Calculated properties

Compound  Symmetry  Case  Theory  γ<sub>surf</sub> [J m⁻²]
AlNbO<sub>4</sub> (aluminum niobate)  Pnc2, #30  (010) slab, 11.5 Å film  PBEsol  1.88